At the PBEsol+SOC level, ordered GaP$_{0.5}$As$_{0.5}$(110) (space group Pca2$_1$) (film 9.6 angstroms in thickness) shows a valence band maximum below the vacuum level of 4.86 eV.
According to PET-OMAD-S (machine-learned potential), ordered Ag$_2$HgSi$_{0.5}$Ge$_{0.5}$Se$_2$Te$_2$ (space group C2) has a volume per atom of 28.2 Å3/atom.
At the r2SCAN level, a neutral sulfur monovacancy (next to 1 Cd and 3 Zn) in Cd$_4$Zn$_2$S$_3$Se$_3$ (space group Cm) (supercell size: 36 atoms) shows an average displacement of first-nearest-neighbor atoms away from the defect site of 0.009 Å and a maximum host-atom displacement of 0.859 Å.
At the PBEsol level, the (001) surface of Hf2Ir (space group I4/mmm) (20.8 Å film) shows a specific surface energy of 2.23 J/m^2.
According to PBEsol, NaBeP (space group P$\bar{6}$m2) has a computed largest eigenvalue gap in the neighborhood of the Fermi level of 0.650 eV and a computed gap between the highest occupied and lowest unoccupied levels of 0.650 eV.
According to r2SCAN, antimony substituting for tin (site 1 of 2) in MoPd$_{12}$Sn$_3$ (space group P4/mmm) (site fraction 1/6) has a density of states N(E) averaged over approximately E$_F$ ± 0.4 eV of 0.463 states/eV per atom, a DOS spin polarization near E$_F$ of 27.34 %, a total magnetization of the cell of 2.889 Bohr magnetons and a largest atomic spin magnetic moment of 1.246 Bohr magnetons.
According to r2SCAN+D3(BJ), a free-standing 2D crystal of LiZnCl$_3$ (space group Cmc2$_1$) (1-layer) has an electron affinity of 2.74 eV.
At the PBEsol level, Fe5Ir6Ga (space group C2/m) (remark: not the ground state) shows a magnetization M of 0.86 Bohr magnetons per atom.
According to SG4, the (001) surface of Pt7Ag4 (space group C2/m) (13.4 Å film) (remark: doubtful: it includes the strain energy of another functional's geometry) has a specific surface energy of 1.87 J/m^2.
According to r2SCAN, Pb$_2$CdTe$_3$(001) (space group Immm) (film 19.9 angstroms in thickness) has a specific surface energy of 0.36 J/m^2.
According to r2SCAN, fluorine substituting for oxygen in CaMn$_7$O$_{12}$ (space group Im$\bar{3}$) (8.33% F-doped) (remark: not the ground state) has a unit cell dimension a of 7.430 Å, an average distance from the dopant site to its 3 nearest neighbors of 2.044 Å and a volumetric strain based on volume per atom of 2.935 %.
At the vdW-DF3-opt1 level, a (110)-oriented surface of lead hexafluorozirconate (PbZrF$_6$) (space group Cmme) (film 15.6 angstroms in thickness) shows a valence band maximum below the vacuum level of 8.65 eV.